Computed values

formula & symmetry & system & functional & remark & result & experiment \\
\hline
AlGaP2 & - & thin (11-20)-oriented layer, roughly 8 Å in thickness, a {110} face of the cubic parent, outermost phosphorus substituted with arsenic & HSE06@PBE & - & EA 3.91 eV & - \\
InAlNSb & P3m1 & (11-20) surface, 5.8 Å film & PBEsol & doubtful & electronic DOS in a window of about ±0.2 eV centered on the Fermi energy 0.099 states/eV per atom & - \\
SnVO4 & Cmmm, No. 65 & Vac(V)^× center, supercell size: 24 atoms & PBEsol & - & spin polarisation near the Fermi level -8.20 %; net magnetic moment of the simulation cell (spin only) 0.156 μB & - \\
TiBr3Cl & P2, No. 3 & - & PBE+D3(BJ) & doubtful & electron band mass 2.57 m0 & - \\
CdCaC2O6 & R-3, No. 148 & - & PBE & - & computed electronic band gap 3.66 eV & - \\
InBi & P4/nmm & - & PBEsol & - & electronic DOS in a window of about ±0.4 eV centered on the Fermi energy 0.320 states/eV per atom & - \\
In2Zn3S6 & P3m1, No. 156 & Al(Zn) center (site 3 of 3), substituted fraction x = 1/9 & PET-OMat-S+D3(BJ) (machine-learned potential) & - & substitution energy E_sub 0.34 eV & - \\
rock-salt AgCl & Fm-3m & (001) surface, 14.0 Å film & PBE+D3 & - & VBM depth below vacuum 5.51 eV & AgCl (Fm-3m): ionisation energy 6 eV (photoemission threshold) \\